| Formula | Space group | Case | Theory | DOS near E_F (about ±0.2 eV) [states/eV per atom] | Spin polarization ratio near the Fermi energy [%] | Largest on-site spin moment [μ_B] | Strain energy E_s [meV per atom] | Average in-plane stress (tensile positive) [GPa] |
|---|---|---|---|---|---|---|---|---|
| ScLuTi2O6 | P-3m1 | +1.6% biaxial strain in the (10-10) plane | DFT (PBE) | 0.469 | 58.87 | 0.452 | 5.273 | 4.232 |